First-principles data

compound & symmetry & case & theory & theoretical band-gap energy [eV] \\
\hline
KAgCl₃ & R-3c, rhombohedral & (0001) in-plane biaxial strain of +1.6%, no out-of-plane cell relaxation & HSE06 & 0.00 \\
AuZnAs & F-43m, cubic & - & r²SCAN & 0.00 \\